First-principles data

optB86b-vdW predicts that monoclinic Al3Ga3S6TeSe2 in Cm (remark: doubtful: it includes the strain energy of another functional's geometry) has an E_mix (ref. AlGaS2Se and AlGaS2Te, both Cm) of 1.715 meV per atom.